According to LAK on r²SCAN geometries, the metal atom (of those within 4 Å) whose 1s level changes most at an O vacancy (charge +2) in amorphous multicomponent oxide with In, Ga and Zn cations in a mole ratio of 1:3:2 (remark: such values missed their lab check, which had only other elements; a learned potential made the glass; some sites include a lasting rearrangement of the glass) has a mean magnitude of the ¹¹⁵In quadrupolar coupling constant C_Q over 6 sites where that atom is In of 205 MHz, a min abs(C_Q) for ¹¹⁵In over 6 sites where that atom is In of 117 MHz, a largest absolute ¹¹⁵In quadrupole coupling constant C_Q among 6 sites where the atom is In of 371 MHz and a 1σ scatter of absolute ¹¹⁵In C_Q values over 6 sites occupied by In of 102 MHz.